First-principles data

| crystal | space group | theory | result | measured |
|---|---|---|---|---|
| CoP3 | Im-3 | AM05 | K$_0$ 167 GPa | bulk modulus = 152 GPa (skutterudite) |
| triclinic Ba$_6$Al$_4$(B$_6$O$_{13}$)(B$_6$O$_{14}$)(BO$_3$)$_2$ | No. 2 | AM05 | length of lattice vector a 7.052 angstrom; lattice parameter b 13.979 angstrom; c-axis lattice parameter 14.734 angstrom; unit cell angle ∠(b, c) 86.75 °; crystallographic angle β 89.13 °; unit cell angle ∠(a, b) 84.00 ° | - |